DFT results

Compound	Space group	Case	Method	Remark	Result
HfO2:N in the monoclinic P21/c phase, N on 9.38% of the anion sublattice, compensating V_O on 4.69% of sites	-	stress-free, Hf32O55N6 cell	r2SCAN+rVV10	not checked against measurements	tr(ε_∞)/3 4.81
clean W(110) surface	-	tetrakis(tert-butoxo)hafnium adsorbed on a full inhibitor layer of trimethoxy(propyl)silane (bound by Si(nPr)(OMe)3 → SiC5H13O2* + CH2O* + ½ H2; 2.0 per nm²), less one molecule per cell,, 1.48 nm² cell	transition-state theory on r2SCAN+rVV10	not checked against measurements; the reference layer relaxed to a lower form; with estimated vibrations	Arrhenius activation energy for molecular desorption (250 °C) 1.18 eV; log10 A (s⁻¹), molecular desorption, 250 °C 20.8; 150 °C rate constant for desorption as the intact molecule, as log10(k/s⁻¹) 6.8; 250 °C rate constant for desorption as the intact molecule, as log10(k/s⁻¹) 9.5; 350 °C rate constant for desorption as the intact molecule, as log10(k/s⁻¹) 11.3
zirconium diarsenide	Pnma, No. 62	r2SCAN structure, axes b < a < c	HSE06 + Boltzmann transport with a constant mean free path	not checked against measurements	Δρ_⊥/ρ_0 (orbital, averaged over three axes, Bλ = 100 T·nm) 3.5 %; Δρ_⊥/ρ_0 (orbital, averaged over three axes, Bλ = 1000 T·nm) 100 %; orbital Δρ_∥/ρ_0 averaged over three axes at Bℓ = 100 T·nm 1.1 %; orbital Δρ_∥/ρ_0 averaged over three axes at Bℓ = 1000 T·nm 20 %
clean amorphous InGaZnO4	-	F atom (in a molecule with no bond to the surface; bonded to Cl; 0.4 Å above the adsorbate-free surface's top heavy atom) of intact adsorbed ClF3, coverage 0.86 per nm²	PBEsol ΔSCF on r2SCAN+rVV10 geometries	its lab check passed, but had no case like this; one small patch, and a learned potential made the glass; partly dissociated, with a bond stretched by over 18%; at best metastable, as a reacted form is lower; less sure, as electrons probably drifted into a level that the hole pulls down	F 1s core-electron binding energy (CEBE) from the adsorbate-free substrate's vacuum level on a scale anchored to one measured line 691.34 eV
amorphous Ga2O3	-	Ga atom (neighbours O at 1.87, 1.89 and 1.90 Å; H at 1.53 Å; nearest metal Ga at 3.04 Å; 1.53 Å from the defect) at interstitial H (charge -1; as H on metal; nearest metals Ga at 1.5 Å, Ga at 3.0 Å, Ga at 3.1 Å, Ga at 3.1 Å and Ga at 3.2 Å)	HSE06 on r2SCAN geometries	such values missed their lab check; a learned potential made the glass; usually not the lowest form at this charge	quadrupole interaction constant C_Q of the ⁷¹Ga nucleus -33.8 MHz; η (EFG) 0.09
OH-terminated amorphous SiO2 (4.1 OH nm⁻²)	-	inhibitor layer of hexanethiol (bound by HexSH + OH* → C6H13S* + H2O), 1.45 nm² cell	optB88-vdW//r2SCAN+rVV10	r2SCAN+rVV10 missed its lab check on layers' densities and losses; one patch of a glass that a learned potential made; the full layer is unfavourable at 200 °C and 100 Pa; the slab has a lower form; this layer may not form	θ_sat, until sites run out or further molecules gain over 0.7 eV less than the first 3.4 molecules per nm²
dissociation of adsorbed Ir(CH2CHCH2)(CO)3 into adsorbed Ir(CH2CHCH)(CO)3 and H on the Al/Ir-terminated IrAl(110) surface	-	-	rev-vdW-DF2	this method missed its lab check	forward activation barrier from the adsorbed reactant 0.87 eV; energy of the activated complex relative to the reactant in the gas phase -2.74 eV
gaseous Y(NH2)	-	name: amidoyttrium	ωB97M-V//ωB97X-D3(BJ)	-	ground state multiplicity M 1